Computed values

* dicalcium hexaborate [P2$_1$/c], oxygen-site vacancy (V$_{O}$), crystallographic site 4e, x/a = 0.07, y/b = 0.2, z/c = 0.15: r²SCAN with HSE06 band edges (remark: further charges may be stable) emission FWHM at 300 K for hole capture in charge state +1 1.18 eV
* thulium oxyiodide [P4/nmm], oxygen-site vacancy (V$_{O}$): HSE06 (remark: further charges may be stable; 4f levels left out) E(+/2+) - E$_{VBM}$ 1.47 eV, E$_{CBM}$ - E(+/2+) 2.80 eV, E(0/+) - E$_{VBM}$ 2.46 eV, E$_{CBM}$ - E(0/+) 1.82 eV
* BiOS [I4/mmm], (1 0 1) slab, terminated by Bi over O, from the bulk band edges: r²SCAN+rVV10 ionization energy 4.16 eV
* δ-AuSn [P6$_3$/mmc], (10$\bar{1}$1) slab, terminated by half a plane of Au over Sn: r²SCAN electron work function 4.52 eV
* Y$_2$RuIrGa [Imm2], (0 1 0) slab, terminated by Y over RuIrGa: r²SCAN electron work function 2.48 eV
* chalcopyrite silver aluminium selenide, selenium-on-aluminum antisite (Se$_{Al}$): r²SCAN with HSE06 band edges number of unpaired electrons in the +1 charge state 0.00, number of unpaired electrons in the 0 charge state 1, number of unpaired electrons in the -1 charge state 0.00, number of unpaired electrons in the -2 charge state 1, number of unpaired electrons in the -3 charge state 0.00
* BaBi2B4O10 [P21/c], Si on B's site, site 4e at 0.22 0.58 0.33, in the growth that favours it most: r²SCAN with HSE06 band edges formation energy at the VBM for charge state +1 -1.59 eV, formation energy at the VBM for charge state 0 1.95 eV, formation energy at the VBM for charge state -1 6.04 eV
* C$_{10}$H$_8$Er$_2$N$_4$O$_{14}$S [C2/c]: HSE06 (remark: 4f levels left out) calculated bandgap in the monolayer limit 4.76 eV
* zinc silicate phase III, (0 1 1) slab, terminated by O over Zn, O and ZnO, from the bulk band edges: HSE06 EA 3.68 eV
* Be2SnSiAs4 [I-4], (001) surface, ending in half a plane of BeSn over 2 As: r²SCAN surface energy averaged over both terminations 1.04 J/m², empty surface state depth below E$_C$ 0.50 eV, mean surface stress (f$_{xx}$ + f$_{yy}$)/2 (tension positive) 1.6 N/m
* Cu$_2$ZnGeSe$_2$S$_2$ [Fmm2]: r²SCAN cell volume per atom 20.1 Å3/atom
* 4H-silicon carbide [P6$_3$mc], substitutional vanadium impurity at the silicon site, 2a (0, 0, 0): r²SCAN with HSE06 band edges full width at half maximum of the emission band at 300 K for electron capture at charge +1 0.44 eV